r2SCAN run on Ba3 Ca1 O6 Pd1 (R-3c, no. 167), absolute temperature 600 K finished: cubic force at classical thermal amplitudes (% of harmonic) = 22, percent 4-phonon contribution to τ⁻¹ of heat-carrying phonons = 7, Wigner coherence term as a percentage of total κ_L = 14